{"compound": "bare Ru(0001) versus methylated amorphous SiO₂ (SiOCH model) with 2.8 Si-CH₃ per nm² and 1.4 OH per nm²", "system": "initial uptake of tricarbonyl(trimethylenemethane)ruthenium after the inhibitor butanal (100 Pa; a full layer wherever it stays), precursor partial pressure 10 Pa", "method": "transition-state theory on r²SCAN+rVV10 (no better than guessing on published processes)", "remark": "this method missed its lab check on sticking probabilities; first steps on ideal surfaces, not a film's selectivity; one patch of a glass that a learned potential made; the slab may have a lower form; this approach missed its lab check on selectivity; uptake on Ru(0001) may be too high; uptake on SiOCH may be too low", "log10 of the Ru(0001)/SiOCH uptake rate ratio at 150 °C": 0.0}
{"compound": "gaseous RhF2Cl", "system": "name: chlorodifluororhodium", "method": "B2GP-PLYP-D3(BJ)//ωB97X-D3(BJ)", "remark": "the singlet is spin-contaminated, so the true gap is probably about twice this", "E(singlet) − E(triplet) [eV]": 0.38}
{"compound": "Al(N(CH3)3) adsorbed on Rh(111) precovered with 9.9 AlCl per nm²", "system": "cell cross-section 1.01 nm^2", "method": "r²SCAN+rVV10//rev-vdW-DF2", "remark": "the same calculation in rev-vdW-DF2 missed its lab check on clean surfaces; an adsorbed state may be short-lived; the slab's lower magnetic state isn't used; it binds differently on the clean surface", "adsorption energy penalty vs. the clean surface (positive = weaker binding) [eV]": 2.92}
{"compound": "Pca2_1 Hf₀.₅Zr₀.₅O₂:(Gd,Sc) with 6.25% Gd and 6.25% Sc on the cation sublattice and 3.12% charge-compensating V_O on the O sublattice", "system": "fully relaxed at zero stress, one Hf₁₄Zr₁₄Gd₂Sc₂O₆₂ special quasirandom structure, uniform switching path that exchanges the polar and spacer layers", "method": "r2SCAN", "remark": "not checked against measurements; the polar phase is strongly distorted", "polarisation switching barrier [meV per formula unit]": 36.4, "energy difference between the reversed and initial states at fixed dopant positions [meV per formula unit]": 32.5, "spontaneous polarization P_s (half the switched charge along c) [μC cm⁻²]": 33.7}
{"compound": "Ru in place of one Si atom in the top plane of the Co/Si-terminated CoSi(100) surface", "method": "BEEF-vdW on rescaled rev-vdW-DF2 geometries", "remark": "the same calculation in rev-vdW-DF2 missed its lab check on pure metals; the clean slab may be magnetic", "substitution energy E_sub (Ru on the Si site, elemental solid reference states) [eV]": 2.09}
{"compound": "the gas-phase reaction Si(CH3)3(OC(CF3)(CHC(CF3)(O))) → Si(CH2)(CH3)(OC(CF3)(CHC(CF3)(O))) + CH4", "method": "r²SCAN-D4//PBE0-D3(BJ)", "remark": "the same calculation in ωB97M-V missed its lab check on main-group barriers", "single-step activation enthalpy at 298 K [kJ mol⁻¹]": 319.1}
{"compound": "acetone adsorbed on bare C54-TiSi2(001)", "system": "molecular adsorption, coverage 0.64 nm⁻²", "method": "rev-vdW-DF2", "remark": "the thin slab distorts; the surface is metastable, as it has a lower form", "length of the shortest adsorbate-to-surface O-Ti bond [Å]": 2.21}
{"compound": "gas-phase dissociative ionization e⁻ + CrO2Me2 → CrO2Me + CH3⁺ + 2 e⁻", "method": "ωB97M-V//ωB97X-D3(BJ)", "remark": "not checked against measurements; unsure, as CCSD(T) disagrees; the double hybrid and the other functionals disagree", "thermochemical threshold E_th(0 K) [eV]": 11.97}
{"compound": "amorphous WO3 with 4.1 OH per nm² (a model of tungsten's native oxide)", "system": "(cyclopentadienyl)trimethoxohafnium adsorbed, 1.46 nm² cell", "method": "transition-state theory on ωB97M-V//r²SCAN+rVV10", "remark": "not checked against measurements; a structure isn't fully relaxed; one patch of a glass that a learned potential made; the adsorbed molecule has a nearly broken bond", "Arrhenius desorption activation energy of the intact molecule at 250 °C [eV]": 1.85, "log10[k_des,mol (s⁻¹)] at 150 °C": 0.7, "log10[k_des,mol (s⁻¹)] at 250 °C": 5.0, "log10[k_des,mol (s⁻¹)] at 350 °C": 7.8, "log10[k_des,mol (s⁻¹)] at 450 °C": 9.9}
{"compound": "bare Ir(111)", "system": "surface Ir atom (bonded to 9 Ir, and to Cl of the adsorbate; 0.1 Å above the adsorbate-free surface's top heavy atom; one of 2 alike) beside intact adsorbed TaCl5, coverage 0.98 per nm²", "method": "r²SCAN ΔSCF on r²SCAN+rVV10 geometries", "remark": "its lab check passed, but had no case like this", "BE(Ir 4f7/2) relative to the Fermi edge with single-line experimental calibration [eV]": 60.61, "E_B(Ir 4f7/2) − E_B(substrate Ir 4f7/2) [eV]": -0.20, "initial-state term of ΔE_B(Ir 4f7/2) relative to the substrate line [eV]": -0.25, "final-state component of the Ir 4f7/2 CLS (referenced to the substrate line) [eV]": 0.05}
{"compound": "amorphous oxide with a metal composition of In:Ga:Zn = 3:1:2", "system": "O atom (bonded to 2 In and 2 Zn at 1.98 to 2.21 Å) (the lower in coupling of 2 such), quenched structure 2, no defects", "method": "HSE06 on r²SCAN geometries", "remark": "such values missed their lab check; a learned potential made the glass", "electric quadrupole coupling constant C_Q of the O-17 nucleus [MHz]": -1.79}
{"compound": "amorphous AlOF", "system": "reaction Al* + CO(g) → Al(CO)* at a top Al atom (originally bonded to 4 F and 2 O), in a rebuilt form of the surface, 1.39 nm² cell", "method": "RPBE//r²SCAN+rVV10", "remark": "not checked against measurements; a state may be metastable; one site of one small amorphous model", "reaction energy ΔE for taking up the ligand [eV]": 0.51}
{"compound": "gas-phase dissociative electron attachment e⁻ + SnMe3(NEt2) → SnMe2(NEt2)⁻ + CH3", "method": "PBE0-D3(BJ)//ωB97X-D3(BJ)", "remark": "not checked against measurements", "thermochemical threshold E_th(0 K) [eV]": 1.14}
{"compound": "clean Cu(111)", "system": "reaction Hf(NMe2)4 → C8H23HfN4* + H* (by C-H scission; Hf(NMe2)4 = tetrakis(dimethylamido)hafnium) at a full inhibitor layer of 1-hexyne (bound by BuCCH → C6H9* + ½ H2; 6.1 per nm²), surface cell area 1.48 nm², p = 10 Pa", "method": "transition-state theory on r²SCAN+rVV10", "remark": "not checked against measurements; a surface atom is drawn up, over an unknown barrier; from a constrained structure, not a true saddle; with estimated vibrations", "log10 of the first-order pre-exponential factor for reaction of the adsorbed species in s⁻¹ at 250 °C": 9.9, "log10(k/s⁻¹) from the adsorbed state at 250 °C": -32.6}
{"compound": "gaseous IrCp(CO)(py)⁻", "system": "doublet, anion of: carbonyl(cyclopentadienyl)(pyridine)iridium", "method": "ωB97X-D3(BJ)", "shortest center-to-ligand Ir-C distance [Å]": 1.802, "maximum Ir–C distance (central atom to ligand) [Å]": 2.337, "d(Ir–N) [Å]": 2.061, "C–Ir–Cp(centroid) [degrees]": 143, "θ_C-Ir-N [degrees]": 91, "Cp(centroid)–Ir–N angle [degrees]": 126}
{"compound": "loss of one H atom from adsorbed Ti(NH₂)F₄ to the N/Ti-terminated TiN(100) surface, leaving Ti(NH)F₄* and H*", "method": "RPBE//rev-vdW-DF2", "remark": "this method puts whole depositions too far uphill", "ΔE of reaction with adsorbates at infinite separation [eV]": 0.79}
{"compound": "rs-AlN doped with 12.5 cat.% Be and compensated by V_N on 4.17% of the N sites", "system": "cell and ions relaxed to zero stress, single Al₄₂Be₆N₄₆ SQS cell", "method": "LDA", "remark": "the same calculation in r2SCAN+rVV10 missed its lab check", "total energy difference with respect to the wurtzite phase [meV per formula unit]": 223.6}
{"compound": "gaseous Se(iPr)2⁺", "system": "doublet, cation of: diisopropylselenium", "method": "ωB97X-D3(BJ)", "Hirshfeld atomic charge of Se [e]": 0.49, "Hirshfeld charge on each isopropyl ligand [e]": 0.26, "integrated spin density on the Se atom (Hirshfeld partitioning)": 0.85, "Hirshfeld spin population on each isopropyl ligand": 0.07}
{"compound": "tetragonal perovskite barium metatitanate", "system": "O-site Cl, site 1b, first coordination shell 2 × Ti, average site–Ti distance 2.05 Å", "method": "DD-RSH-CAM", "remark": "the perfect host is probably unstable at 0 K; this method missed its lab check on levels", "emission bandwidth at room temperature for hole capture by a center of charge 0 [eV]": 0.66}
{"compound": "α-cristobalite SiO₂(101) with 4.9 single Si-OH groups per nm²", "system": "reaction O-SiMe2(NMe2)* + MeOH → O-SiMe2(OMe)* + HNMe2 (co-reactant's ligand exchange; following O-H* + SiMe2(NMe2)2 → O-SiMe2(NMe2)* + HNMe2; the grafted Si is bonded to one O of the surface), periodic surface cell, 1.63 nm²", "method": "ωB97M-V//r²SCAN+rVV10 with a CCSD(T) cluster correction", "remark": "not checked against measurements; the by-product is still bonded", "E(adsorbed products) − E(separated reactants), before desorption [eV]": 0.26}
{"compound": "copper dialuminide", "space_group": "I4/mcm, no. 140", "system": "Al-site In, chemical potentials bounded by the elemental phases or spontaneous vacancy formation, competing compounds not considered", "method": "RPBE on r²SCAN geometries", "remark": "not checked against measurements", "heat of solution of bulk indium at the Cu-rich limit [eV]": 0.46, "heat of solution of bulk indium at the Al-rich limit [eV]": 0.68}
{"compound": "the gas-phase dissociative ionization e⁻ + SBr2 → SBr⁺ + Br + 2 e⁻", "method": "PBE0-D3(BJ)//ωB97X-D3(BJ)", "remark": "not checked against measurements", "thermochemical threshold E_th(0 K) [eV]": 11.41}
{"compound": "NaCl-type AlN with 4.17% Mg and 4.17% Ti substitution on the cation sublattice", "system": "cell and ions relaxed to zero stress, single Al₄₄Mg₂Ti₂N₄₈ SQS cell", "method": "HSE06 on r²SCAN+rVV10 geometries", "remark": "not checked against measurements", "ΔE_v relative to wurtzite (anion alignment) [eV]": 0.77, "conduction-band offset relative to the wurtzite phase, aligned at the anions [eV]": -0.68}
{"compound": "monoclinic HfO2", "space_group": "P21/c", "system": "Re on Hf's site, net spin 3 μB at charge -2 and 2 μB at charge -3, in a metastable form at charge -3", "method": "DD-r²SCAN", "remark": "one charge is never the lowest (negative U); the spin is unsure; such values missed their lab check", "vertical electron photoionization energy of the defect in charge state -3 [eV]": 1.45}
{"compound": "interstitial O in amorphous In-Zn oxide (In:Zn = 1:3)", "system": "at a site where it rests at charge 0 as a peroxide ion, with O bonded to Zn at 1.94 Å, Zn at 2.08 Å, Zn at 2.15 Å, and O bonded to Zn at 1.99 Å, Zn at 2.14 Å, Zn at 2.29 Å, Fermi level at the conduction band minimum, against ½O2", "method": "HISS", "remark": "a learned potential made the glass; not checked against measurements, and a related check on crystals missed; a single hole may be bound too weakly; one site in one model; includes a lasting rearrangement of the glass; a lower form of another sort isn't counted", "formation energy in charge state -1 [eV]": 0.70}
{"compound": "rutile titanium(IV) oxide", "space_group": "P4₂/mnm, no. 136", "system": "Ti-site Sc, chemical potentials referenced to the elemental phases", "method": "HSE06", "remark": "a hybrid suits this metal reservoir poorly; not checked against measurements", "defect formation energy at mid-gap [eV]": 0.10, "most stable charge state with the Fermi level at midgap [e]": -1, "formation energy in the +1 charge state with the Fermi level at the valence band maximum [eV]": 1.12, "formation energy in the -1 charge state with the Fermi level at the valence band maximum [eV]": 1.81}
{"compound": "a free-standing (0001) film of 3 cation layers cut from wurtzite (P63mc) ZnO", "system": "2×2 cell, with 1 × (O²⁻ added on the positive face and O²⁻ taken off on the negative face) per 36 Å² cell", "method": "HSE06 on r²SCAN+rVV10 geometries", "remark": "not checked against measurements", "γ_surf (mean of both faces) [J/m²]": 1.47, "excess energy over wurtzite bulk (P63mc) [meV per cation]": 553.4, "vacuum level of the positively polarized surface relative to the negatively polarized surface [eV]": -0.10}
{"compound": "bond scission in adsorbed cyclo[CH₂CH₂CHCHCH] yielding CpH(ads) and H(ads) on Al₃Sc(111) with a terminating layer of Al and Sc", "method": "r²SCAN+rVV10//rev-vdW-DF2", "remark": "not checked against measurements", "ΔE of reaction with adsorbates at infinite separation [eV]": -0.24}
{"compound": "amorphous InGaZnO4", "system": "In atom (bonded to 6 O at 2.11 to 2.40 Å), defect-free, quenched sample 8", "method": "r2SCAN", "remark": "such values missed their lab check, which had only other elements; a learned potential made the glass", "¹¹⁵In quadrupole coupling C_Q (eQV_zz/h) [MHz]": 151, "quadrupolar asymmetry": 0.74}
{"compound": "isolated system of one neutral manganese atom and one neutral thallium atom", "system": "ΔE = E_pair − ΣE_atom, lowest electronic state identified", "method": "scalar-relativistic ωB97M-V", "remark": "not checked against measurements; lacks spin-orbit coupling, which matters here", "interatomic potential energy U(r) at r = 1 Å [eV]": 183.2, "interatomic potential energy U(r) at r = 1.1 Å [eV]": 121.4, "interatomic potential energy U(r) at r = 1.2 Å [eV]": 81.79, "interatomic potential energy U(r) at r = 1.3 Å [eV]": 55.44, "interatomic potential energy U(r) at r = 1.4 Å [eV]": 37.66, "interatomic potential energy U(r) at r = 1.5 Å [eV]": 25.30}
{"compound": "clean Mo(110)", "system": "surface Mo atom (bonded to 10 Mo, and to Cl of the adsorbate; level with the adsorbate-free surface's top heavy atom; one of 6 alike) beside reacted GaCl3 (split into Ga (on Mo) and 3 × Cl (on Mo)), adsorbate coverage of 0.89 per nm²", "method": "PBEsol ΔSCF on r²SCAN+rVV10 geometries", "remark": "its lab check passed, but had no case like this; other products may be lower", "BE(Mo 3d5/2) relative to the Fermi edge with single-line experimental calibration [eV]": 227.74, "E_B(Mo 3d5/2) − E_B(substrate Mo 3d5/2) [eV]": -0.16}
{"compound": "Si0.5Ge0.5(100)-(2×1), with one H on each dimer atom", "system": "etch step H2O2(g) → H2O (near the surface, with no covalent bond to it) + O (on the site's own Si and its neighbour Ge), with the surface's Si-Ge (the named bond) parted (the first reaction of H2O2 near the Si-Ge dimer bond of (*Ge)(*GeH)(*Si)SiH), at a site where one Si atom starts bonded to H at 1.49, Si at 2.36, Ge at 2.40, Ge at 2.45 Å, 1.22 nm² cell", "method": "transition-state theory on HSE06-D3(BJ)//r²SCAN+rVV10", "remark": "r2SCAN+rVV10 missed its lab check on barriers; another bond may react more easily; one random arrangement of the alloy", "log10 of the rate per vacant site in s⁻¹ for barrier crossing from the gas phase, 1 Torr and 25 °C": -12.5, "log10 of the rate per vacant site in s⁻¹ for barrier crossing from the gas phase, 1 Torr and 250 °C": -6.0, "log10 of the rate per vacant site in s⁻¹ for barrier crossing from the gas phase, 1 Torr and 600 °C": -2.4, "base-10 logarithm of the forward rate constant in s⁻¹ at 25 °C, with the adsorbed state as the initial state": -5.7, "base-10 logarithm of the forward rate constant in s⁻¹ at 250 °C, with the adsorbed state as the initial state": 1.8}